Computed values

Crystal  Space group  System  Theory  Remark  Result
Co7Ge4  P-6m2  +1.5% biaxial strain in (0001), no Poisson relaxation  SevenNet-0 (machine-learned potential)  -  strain-induced change in total energy 6.640 meV per atom; mean in-plane normal stress in the tension-positive convention 5.530 GPa
ordered In0.5Al0.5N  P3m1  uniaxial strain ε = -1% along [0001]  GGA-PBEsol  -  strain-induced change in total energy 1.167 meV per atom; stress along the uniaxial loading direction (positive for tension) -2.786 GPa
Au2PdIn  P4/mmm  -1% biaxial strain in the (001) plane  GGA-PBEsol  doubtful  strain-induced change in total energy 1.224 meV per atom
CaCu5-type Cu5Y  P6/mmm  -1.5% biaxial strain in (0001), no Poisson relaxation  PET-OMat-S (machine-learned potential)  -  strain-induced change in total energy 5.261 meV per atom; mean in-plane normal stress in the tension-positive convention -3.931 GPa
Bi3SbSe3Te3  Cm  ε_biax = +2% in the (001) plane  GGA-PBEsol  -  strain-induced change in total energy 3.719 meV per atom; mean in-plane normal stress in the tension-positive convention 0.993 GPa
KFe2As2  I4/mmm  -3% uniaxial strain along [110]  MACE-MPA-0 (machine-learned potential)  -  strain-induced change in total energy 5.496 meV per atom; stress along the uniaxial loading direction (positive for tension) -2.962 GPa
NbHfSr2O6  P4/mmm  [110] axis strained by +2.25%, remaining dimensions unchanged  PET-OMAD-S (machine-learned potential)  -  strain-induced change in total energy 6.849 meV per atom; stress along the uniaxial loading direction (positive for tension) 7.051 GPa
β-Si3N4  -  +2% biaxial strain in (0001), no Poisson relaxation  GGA-PBEsol  doubtful  strain-induced change in total energy 14.85 meV per atom
InOBr  Pmmn  [010] axis strained by +4.5%, remaining dimensions unchanged  PBE+D3(BJ)  -  strain-induced change in total energy 12.10 meV per atom; stress along the uniaxial loading direction (positive for tension) 3.898 GPa
ordered W0.25Mo0.75Te2  Pmm2  ε_biax = -1% in the (010) plane  rVV10  -  strain-induced change in total energy 2.316 meV per atom; mean in-plane normal stress in the tension-positive convention -1.416 GPa
WNbS2Se2  -  isolated sheet, ε_biax = +0.75% in plane  CHGNet 0.3.0 (machine-learned potential)  -  strain-induced change in total energy 0.874 meV per atom; average in-plane stress (tensile positive) 0.489 N/m
Sr2TiSnO6  I4/m  +3% uniaxial strain along [001], other dimensions held  PET-OMAD-S (machine-learned potential)  -  strain-induced change in total energy 9.800 meV per atom; stress along the uniaxial loading direction (positive for tension) 7.990 GPa
C  -  isolated sheet, uniaxially strained in-plane by -1%, normal to a shortest lattice vector  GFN1-xTB (tight binding)  doubtful: the k-mesh, or the interpolation on it, may be too coarse  strain-induced change in total energy 2.407 meV per atom; uniaxial membrane stress (negative in compression) -3.244 N/m
GaAlSb2  Cm  -1.5% uniaxial strain along [010]  GGA-PBE  -  strain-induced change in total energy 1.792 meV per atom; stress along the uniaxial loading direction (positive for tension) -1.194 GPa
WMoS2Te2  P3m1  +1.5% biaxial strain in the (0001) plane, other dimensions held  SevenNet-0+D3(BJ) (machine-learned potential)  -  strain-induced change in total energy 5.271 meV per atom; mean in-plane normal stress in the tension-positive convention 2.647 GPa
Ga4Sb3Bi  P-43m  ε_biax = +0.8% in the (001) plane  PET-OMAD-S (machine-learned potential)  -  strain-induced change in total energy 0.713 meV per atom; mean in-plane normal stress in the tension-positive convention 0.489 GPa
rocksalt SrTe  Fm-3m  ε_biax = -3.6% in the (111) plane  CHGNet 0.3.0 (machine-learned potential)  -  strain-induced change in total energy 7.112 meV per atom; mean in-plane normal stress in the tension-positive convention -0.966 GPa
Ta3TiC4  Pmmm  -1.5% uniaxial strain along [010]  PET-MAD-S 1.6 (machine-learned potential)  -  strain-induced change in total energy 5.044 meV per atom; stress along the uniaxial loading direction (positive for tension) -9.892 GPa
GeS2-II  -  ε_biax = -1% in the (110) plane  PET-OMAD-S (machine-learned potential)  -  strain-induced change in total energy 0.659 meV per atom; mean in-plane normal stress in the tension-positive convention -0.453 GPa
Ti2ZrN3  I4/mmm  ε_biax = +1% in the (001) plane  PET-MAD-S 1.6 (machine-learned potential)  -  strain-induced change in total energy 3.700 meV per atom; mean in-plane normal stress in the tension-positive convention 5.481 GPa
Pb2SnS3  I4/mmm  uniaxial strain ε = -1.5% along [001]  AM05+SOC  -  strain-induced change in total energy 2.663 meV per atom; stress along the uniaxial loading direction (positive for tension) -2.316 GPa
cubic CdS  F-43m  [111] axis strained by +1.5%, remaining dimensions unchanged  revPBE+D3  -  strain-induced change in total energy 1.717 meV per atom; stress along the uniaxial loading direction (positive for tension) 1.419 GPa
TlSr  Pm-3m  ε_biax = +1.2% in the (001) plane  MACE-MPA-0 (machine-learned potential)  -  strain-induced change in total energy 1.548 meV per atom; mean in-plane normal stress in the tension-positive convention 0.589 GPa
W2InLiO8  C2/c  +3% shear, axes [100] and [010]  GGA-PBEsol  -  strain-induced change in total energy 1.221 meV per atom; σ_shear 1.121 GPa
SnTiBa2O6  P4/mmm  +2.4% biaxial strain in (001), no Poisson relaxation  rigid-ion Morse (force field)  -  strain-induced change in total energy 16.16 meV per atom; mean in-plane normal stress in the tension-positive convention 7.529 GPa
GaAlCu2O4  Imm2  ε_biax = -0.5% in the (001) plane  PET-OMat-S (machine-learned potential)  -  strain-induced change in total energy 0.644 meV per atom; mean in-plane normal stress in the tension-positive convention -1.984 GPa
Ga5PAs4  R3m  +2% biaxial strain in the (0001) plane  GFN1-xTB (tight binding)  -  strain-induced change in total energy 6.863 meV per atom; mean in-plane normal stress in the tension-positive convention 2.267 GPa
cubic BaTiO3  Pm-3m  -2% uniaxial strain along [001]  rigid-ion Morse (force field)  -  strain-induced change in total energy 2.255 meV per atom; stress along the uniaxial loading direction (positive for tension) -2.868 GPa
MoTiBa2O6  P4/mmm  uniaxial strain ε = -1.2% along [110]  PET-MAD-S 1.6 (machine-learned potential)  -  strain-induced change in total energy 1.586 meV per atom; stress along the uniaxial loading direction (positive for tension) -3.278 GPa
HfMgSi2O7  C2  uniaxial strain ε = -3% along [010]  GGA-PBE  -  strain-induced change in total energy 5.644 meV per atom; stress along the uniaxial loading direction (positive for tension) -4.927 GPa
shandite SnInCo3S2  -  +2.25% shear, axes [11-20] and [0001]  PET-OMat-S (machine-learned potential)  -  strain-induced change in total energy 1.458 meV per atom; σ_shear 1.317 GPa
SnSi3CGe3  Cm  uniaxial strain ε = +1.5% along [010]  GGA-PBE  -  strain-induced change in total energy 1.744 meV per atom; stress along the uniaxial loading direction (positive for tension) 1.875 GPa